First-principles data

DFT-r2SCAN predicts that TiNbSnC (space group P63mc) has an absorption of a small sphere in water (400 to 700 nm) of 13 μm²/μm³ and an absorption of a small sphere in water (700 to 1350 nm) of 6.7 μm²/μm³.